Calculated properties

a-HfO2 with an OH site density of 6.7 sites/nm², reaction [C2H5O]* + Hf(NEtMe)4 → NEtMe* + [C2H5O]Hf(NEtMe)3 (Hf(NEtMe)4 = tetrakis(ethylmethylamido)hafnium) at a full inhibitor layer of ethanol (bound by EtOH + OH* → C2H5O* + H2O; 5.9 per nm²), less one molecule per cell,, A = 1.19 nm² per cell; optB88-vdW//r2SCAN+rVV10 (remark: not checked against measurements; one patch of a glass that a learned potential made); energy of the adsorbed products relative to the separated reactants -0.84 eV